HSE06 gives interstitial Ta in trirutile magnesium tantalate a (-/0) thermodynamic transition level above the valence band edge of 4.13 eV and a (-/0) thermodynamic transition level below the conduction band edge of 0.27 eV.
HSE06 predicts that N on O's site in K2Zn(H2P2O7)2·2H2O in P-1 (site 2i at 0.24 0.49 0.83) has a (-/0) thermodynamic transition level above the valence band edge of 2.59 eV and a (-/0) thermodynamic transition level below the conduction band edge of 4.55 eV.
r2SCAN with HSE06 band edges predicts that a Mg vacancy in Mg<sub>2</sub>InSbN<sub>4</sub> in Pmn2<sub>1</sub> (remark: further charges may be stable) has a (2+/3+) thermodynamic transition level above the valence band edge of 0.31 eV, a (2+/3+) thermodynamic transition level below the conduction band edge of 1.94 eV, a (0/2+) thermodynamic transition level above the valence band edge of 1.23 eV, a (0/2+) thermodynamic transition level below the conduction band edge of 1.01 eV, a (2-/0) thermodynamic transition level above the valence band edge of 1.79 eV and a (2-/0) thermodynamic transition level below the conduction band edge of 0.45 eV.
HSE06 gives Mg on In's site in Cu2InAlSe4 in I-42m a (-/0) thermodynamic transition level above the valence band edge of 0.08 eV and a (-/0) thermodynamic transition level below the conduction band edge of 1.10 eV.
HSE06 predicts that Se on In's site in InAsSe3 in Cmc21 (remark: further charges may be stable) has a (-/+) thermodynamic transition level above the valence band edge of 0.64 eV and a (-/+) thermodynamic transition level below the conduction band edge of 0.58 eV.
HSE06 predicts that a Ni-on-Mo substitution in molybdenum sulfide selenide in P-3m1 (remark: further charges may be stable) has a (-/0) thermodynamic transition level above the valence band edge of 0.56 eV, a (-/0) thermodynamic transition level below the conduction band edge of 0.70 eV, a (2-/-) thermodynamic transition level above the valence band edge of 1.14 eV and a (2-/-) thermodynamic transition level below the conduction band edge of 0.12 eV.
DD-RSH-CAM predicts that an Al-on-Zn substitution in CuZnGaSe<sub>3</sub> in Cm has a (0/+) thermodynamic transition level above the valence band edge of 1.71 eV and a (0/+) thermodynamic transition level below the conduction band edge of 0.01 eV.
HSE06 gives B on Si's site in Ru3Al2Si3 in P-1 (site 2i at 0.27 0.03 0.52) a (-/0) thermodynamic transition level above the valence band edge of 0.00 eV and a (-/0) thermodynamic transition level below the conduction band edge of 0.60 eV.
DD-RSH-CAM predicts that a Sm-on-W substitution in WMoO<sub>6</sub> in Amm2 (remark: 4f levels left out) has a (0/+) thermodynamic transition level above the valence band edge of 0.14 eV and a (0/+) thermodynamic transition level below the conduction band edge of 3.50 eV.
r2SCAN with HSE06 band edges predicts that a Zr-on-Y substitution in rhombohedral yttrium oxyfluoride in R-3m has a (0/+) thermodynamic transition level above the valence band edge of 5.53 eV, a (0/+) thermodynamic transition level below the conduction band edge of 1.12 eV, a (-/0) thermodynamic transition level above the valence band edge of 5.92 eV, a (-/0) thermodynamic transition level below the conduction band edge of 0.72 eV, a (2-/-) thermodynamic transition level above the valence band edge of 6.32 eV and a (2-/-) thermodynamic transition level below the conduction band edge of 0.33 eV.
PBE0 gives the Al–F complex (Al<sub>Ga</sub>–F<sub>i</sub>) in IGZO in P2/m (an ordered alloy) (remark: Al_Ga–F_i can rearrange into a lower defect) a (-/0) thermodynamic transition level above the valence band edge of 1.36 eV.
HSE06 predicts that an Al-on-Zn substitution in BeZnGe<sub>2</sub>As<sub>4</sub> in I-42m has a (0/+) thermodynamic transition level above the valence band edge of 0.45 eV and a (0/+) thermodynamic transition level below the conduction band edge of 0.01 eV.
DD-RSH-CAM predicts that a Ge-on-P substitution in MgP<sub>2</sub> in P4<sub>3</sub>2<sub>1</sub>2 (site 8b at 0.2 0.72 0.44) has a (0/+) thermodynamic transition level above the valence band edge of 0.60 eV, a (0/+) thermodynamic transition level below the conduction band edge of 1.82 eV, a (-/0) thermodynamic transition level above the valence band edge of 1.35 eV and a (-/0) thermodynamic transition level below the conduction band edge of 1.07 eV.
r2SCAN with HSE06 band edges predicts that an O vacancy in spinel zinc indate (remark: further charges may be stable) has a (+/2+) thermodynamic transition level above the valence band edge of 2.23 eV, a (+/2+) thermodynamic transition level below the conduction band edge of 0.72 eV, a (0/+) thermodynamic transition level above the valence band edge of 2.55 eV and a (0/+) thermodynamic transition level below the conduction band edge of 0.40 eV.
r2SCAN with HSE06 band edges predicts that a C-on-O substitution in magnesium selenite in Pnma (site 8d at 0.18 0.08 0.36) has a (2+/4+) thermodynamic transition level above the valence band edge of 1.52 eV, a (2+/4+) thermodynamic transition level below the conduction band edge of 4.09 eV, a (+/2+) thermodynamic transition level above the valence band edge of 1.84 eV, a (+/2+) thermodynamic transition level below the conduction band edge of 3.77 eV, a (2-/-) thermodynamic transition level above the valence band edge of 2.89 eV and a (2-/-) thermodynamic transition level below the conduction band edge of 2.73 eV.
r2SCAN with HSE06 band edges gives Cl on O's site in BaCa2(CO3)2F2 in Cmcm (site 8g at 0.14 0.63 0.25) a (-/0) thermodynamic transition level above the valence band edge of 3.56 eV and a (-/0) thermodynamic transition level below the conduction band edge of 3.21 eV.
HSE06 gives a H vacancy in C<sub>6</sub>H<sub>5</sub>Cl<sub>2</sub>NaO<sub>4</sub>S in P2<sub>1</sub>/c (site 4e at 0.26 0.67 0.75) a (-/0) thermodynamic transition level above the valence band edge of 3.30 eV and a (-/0) thermodynamic transition level below the conduction band edge of 1.49 eV.
HSE06 predicts that Sn on Bi's site in epsilon-Bi2O3 in Pccn has a (-/+) thermodynamic transition level above the valence band edge of 1.93 eV and a (-/+) thermodynamic transition level below the conduction band edge of 1.34 eV.
r2SCAN with HSE06 band edges predicts that a N-on-O substitution in Ca<sub>2</sub>VO<sub>4</sub>Cl in Pbcm (site 8e at 0.46 0.23 0.62) has a (2+/3+) thermodynamic transition level above the valence band edge of 0.39 eV, a (2+/3+) thermodynamic transition level below the conduction band edge of 4.54 eV, a (+/2+) thermodynamic transition level above the valence band edge of 0.78 eV, a (+/2+) thermodynamic transition level below the conduction band edge of 4.15 eV, a (0/+) thermodynamic transition level above the valence band edge of 1.75 eV and a (0/+) thermodynamic transition level below the conduction band edge of 3.18 eV.
r2SCAN with HSE06 band edges predicts that an Y vacancy in Y<sub>6</sub>TeO<sub>12</sub> in R-3 (remark: further charges may be stable) has a (0/+) thermodynamic transition level above the valence band edge of 1.58 eV, a (0/+) thermodynamic transition level below the conduction band edge of 3.17 eV, a (3-/2-) thermodynamic transition level above the valence band edge of 2.20 eV and a (3-/2-) thermodynamic transition level below the conduction band edge of 2.55 eV.
r2SCAN predicts that the As–Bi complex (As<sub>Ge</sub>–Bi<sub>Ge</sub>) in germanium has a (0/2+) thermodynamic transition level above the valence band edge of 0.14 eV.
r2SCAN with HSE06 band edges predicts that Ga on Ge's site in α-PbO2-type GeO2 in Pbcn (remark: further charges may be stable) has a (-/0) thermodynamic transition level above the valence band edge of 1.21 eV and a (-/0) thermodynamic transition level below the conduction band edge of 2.77 eV.
HSE06 predicts that interstitial Se in Al2Se3 in Cc (remark: further charges may be stable) has a (2-/0) thermodynamic transition level above the valence band edge of 1.72 eV and a (2-/0) thermodynamic transition level below the conduction band edge of 1.17 eV.
HSE06 gives Cl on S's site in Bi2AsS2 in C2/m (site 4i at 0.47 0 0.76) a (0/+) thermodynamic transition level above the valence band edge of 0.68 eV and a (0/+) thermodynamic transition level below the conduction band edge of 0.00 eV.